Q: What does AFQMC on cohesion (against r2SCAN) give for CsLiZnO2 (C2/c, no. 15)?
A: The ΔE_coh (AFQMC − DFT) is 0.02 eV per atom.

Task: estimate the AFQMC on cohesion (against r2SCAN) result for BaSrYBiO6 (F-43m, no. 216).
Answer: ΔE_coh (AFQMC − DFT) 0.01 eV per atom